crystal & system & functional & remark & result \\
\hline
free-standing (100) slab of nonpolar orthorhombic (Pbcn) ZrO2 with 6 cation layers & indexed on a 5.0 × 5.6 × 5.2 Å cell, with 1 H2O taken up on each face per 29 Å² cell & PBEsol on r2SCAN+rVV10 geometries & the same calculation in r2SCAN+rVV10 missed its lab check; the Pbcn crystal isn't quite a minimum; the bare film is only metastable & adsorption energy per H2O relative to the bare film (negative if favorable) -2.075 eV \\
freestanding (010)-oriented Hf0.5Zr0.5O2 thin film 6 cation layers thick, cut from the ferroelectric orthorhombic Pca2_1 phase & polar axis c, Hf and Zr in alternate planes, with 1 × (O replaced by 2 F) on each face per 27 Å² cell & one-shot HSE06 on r2SCAN+rVV10 orbitals and geometries & not checked against measurements; the bare film is only metastable & oxygen-to-fluorine substitution energy of the bare film per O replaced by 2 F (reactant HF, byproduct H2O, negative if favorable) -2.466 eV; ionization potential change ΔI compared with the bare slab (bulk valence band top to vacuum level, both faces averaged) 1.19 eV \\
a free-standing (001) film of 2 cation layers cut from monoclinic (P21/c) HfO2 & with 2 × (O replaced by 2 F) on each face per 26 Å² cell & PBEsol on r2SCAN+rVV10 geometries & not checked against measurements; the bare film is only metastable & oxygen-to-fluorine substitution energy of the bare film per O replaced by 2 F (reactant HF, byproduct H2O, negative if favorable) -2.316 eV \\